DFT results

r²SCAN+rVV10 run on C8H21Cl2NOPdS2 (space group P-1) finished: electrons per atom (filled shells, C 2p) = 3.1, band centre from the valence band top (filled shells, C 2p) = -4.74 eV, electrons per atom (filled shells, O 2p) = 5.0, band centre from the valence band top (filled shells, O 2p) = -3.14 eV, electrons per atom (filled shells, S 3p) = 3.8, band centre from the valence band top (filled shells, S 3p) = -3.19 eV
r²SCAN+U run on Na3Cr(AsO4)(CO3) (space group P21/m) finished: electrons per atom (filled shells, As 4p) = 1.2, band centre from the valence band top (filled shells, As 4p) = -7.25 eV, electrons per atom (filled shells, O 2p) = 5.0, band centre from the valence band top (filled shells, O 2p) = -5.16 eV